DFT results

| Crystal | Space group | System | Method | Remark | ¹¹⁵In isotropic hyperfine constant [MHz] | ¹¹⁵In anisotropic HF coupling A_aniso (A∥ = A_iso + 2A_aniso) [MHz] |
|---|---|---|---|---|---|---|
| bixbyite In2O3 | #206 | nearest-neighbor H_{i}–Zn_{In} pair, charge +1, spin 1/2, on the In site with 6 O at a mean 2.19 Å, about C1 symmetry, nucleus: In with 6 O at 2.15 to 2.26 Å, 2.26 Å from the atom with the most spin | HSE06 hybrid DFT | the isotropic part lacks core polarization | -58.9 | -1.92 |
| InGaZnO4 | #10 | Se_{O}, Ga and Zn ordered in rows, charge +3, spin 1/2, on the O site with 1 Ga and 3 In at a mean 2.15 Å, about C1 symmetry, nucleus: In with 6 O at 2.15 to 2.27 Å, 3.2 Å from the atom with the most spin | PBEsol on HSE06 geometries | this charge is never the stable one; the isotropic part lacks core polarization | -43.1 | -1.28 |